First-principles data

At the AM05 level, Fe3Ag (Pm-3m) (remark: doubtful: it includes the strain energy of another functional's geometry) shows a formation energy per atom of 0.4 eV atom⁻¹.
At the revPBE level, ZrTiNb2N4 (I-4m2) (remark: doubtful: it includes the strain energy of another functional's geometry) shows a formation energy per atom of -1.4 eV atom⁻¹.
At the r²SCAN level, Au2AgIn (P3m1) shows a formation energy per atom of 0.0 eV atom⁻¹.
At the GGA-PBE level, CsK3Br4 (Pm-3m) shows a formation energy per atom of -1.8 eV atom⁻¹.
According to PET-OMat-S (machine-learned potential), IrRhAl2 (P3m1) has a formation energy per atom of -0.4 eV atom⁻¹.
According to r²SCAN, ordered Ta0.5Nb0.5Ag (P4/mmm) has a formation energy per atom of 0.4 eV atom⁻¹.
According to GGA-PBE, BaMg3S4 (Pm-3m) has a formation energy per atom of -1.3 eV atom⁻¹.
According to GGA-PBEsol, GaAl2AsSb2 (Cm) has a formation energy per atom of -0.2 eV atom⁻¹.
According to rev-vdW-DF2, K2PdF4 (P4/mmm) has a formation energy per atom of -2.2 eV atom⁻¹.
At the GGA-PBEsol level, SrZn2P2 (P-3m1) shows a formation energy per atom of -0.7 eV atom⁻¹.
At the rev-vdW-DF2 level, TiPtAl2 (P3m1) (remark: doubtful: it includes the strain energy of another functional's geometry) shows a formation energy per atom of -0.4 eV atom⁻¹.
At the WC level, TiMoC (P3m1) (remark: doubtful: it includes the strain energy of another functional's geometry) shows a formation energy per atom of -0.5 eV atom⁻¹.